DFT results

When zinc pyroarsenate (space group C2/m) is calculated with r2SCAN, the heat of formation is -1.47 eV/atom.
When Ba3In2O6 (space group I4/mmm) is calculated with LDA (remark: doubtful: it includes the strain energy of another functional's geometry), the heat of formation is -2.52 eV/atom.
When MoIr2CuAl4 (space group P4mm) is calculated with MS-PBEl (remark: doubtful: it includes the strain energy of another functional's geometry), the heat of formation is -0.56 eV/atom.
When ordered Mg0.25Hg0.75Se0.75Te0.25 (space group Pmm2) is calculated with LDA, the heat of formation is -0.40 eV/atom.
When ScAl5N6 (space group P31m) is calculated with PBEsol, the heat of formation is -1.53 eV/atom.
We ran r2SCAN on Ca6SSe3Te2 (space group C2/m) and found that its heat of formation is -2.18 eV/atom.
When Pb3MgSe2Te2 (space group R3m) is calculated with PET-OMat-S (machine-learned potential), the heat of formation is -0.60 eV/atom.
We ran HSE06 on Lu3SeS2 (space group P-3m1) and found that its heat of formation is -1.90 eV/atom.
When Hf2Nb2CN3 (space group Cmmm) is calculated with r2SCAN, the heat of formation is -1.38 eV/atom.
We ran PBEsol on SiCO4 (space group P1) and found that its heat of formation is -1.87 eV/atom.
When TiZr2Pt (space group Ama2) is calculated with r2SCAN+SOC, the heat of formation is -0.61 eV/atom.
When ScInZnSe3 (space group Cmcm) is calculated with MACE-MPA-0 (machine-learned potential), the heat of formation is -1.00 eV/atom.
When RbNaMg2P2 (space group P4mm) is calculated with PBEsol+D3(BJ), the heat of formation is -0.66 eV/atom.
We ran PBEsol on CsRbSrS2O8 (space group R3m) and found that its heat of formation is -2.12 eV/atom.
We ran vdW-DF3-opt2 on MgGeSe2 (space group P-3m1) and found that its heat of formation is -0.73 eV/atom.
When Sr2ScNbO6 (space group Fm-3m) is calculated with r2SCAN+D3(BJ)-ATM, the heat of formation is -3.45 eV/atom.
When Ba3BeN2O (space group P4/mmm) is calculated with HSE06, the heat of formation is -1.21 eV/atom.
We ran optB88-vdW on Cu2TlInSe4 (space group I-4) (remark: doubtful: it includes the strain energy of another functional's geometry) and found that its heat of formation is -0.27 eV/atom.
We ran PBEsol on RuPt2Al4 (space group R-3m) and found that its heat of formation is -0.94 eV/atom.
When Cs2ZrBr6 (space group P-3m1) is calculated with LDA, the heat of formation is -2.17 eV/atom. When Cs2ZrBr6 (Fm-3m) is measured, the formation enthalpy is -1665 kJ/mol, or -1.917 eV/atom (298 K).
We ran r2SCAN on TaVGe (space group I4/mmm) and found that its heat of formation is -0.42 eV/atom.
When HfAu6Ga (space group P4/mmm) is calculated with MS0 (remark: doubtful: it includes the strain energy of another functional's geometry), the heat of formation is -0.23 eV/atom.
When BaZnGa2Mg (space group I-4m2) is calculated with r2SCAN, the heat of formation is -0.38 eV/atom.
When SnWS4 (space group P-6m2) is calculated with r2SCAN+rVV10 (remark: doubtful: it includes the strain energy of another functional's geometry), the heat of formation is -0.51 eV/atom.